compound	case	theory	remark	a<sub>iso</sub>(²⁷Al) [MHz]	axial part b of the aluminum-27 hyperfine interaction (A∥ = A<sub>iso</sub> + 2b) [MHz]
aluminum nitride (AlN)	complex formed by a Be substitutional on Al and a S substitutional on N, charge +1, spin 1/2, about Cs symmetry, nucleus: Al with 4 N at 1.89 to 1.90 Å, 1.9 Å from the atom with the most spin	r2SCAN on HSE06 geometries	the isotropic part lacks core polarization	-26.7	0.57
corundum (alumina)	Mn substitutional on Al, charge 0, spin 2, about C1 symmetry, nucleus: Al with 6 O at 1.85 to 1.97 Å, 2.81 Å from the atom with the most spin	PBEsol on HSE06 geometries	the isotropic part lacks core polarization	3.44	0.92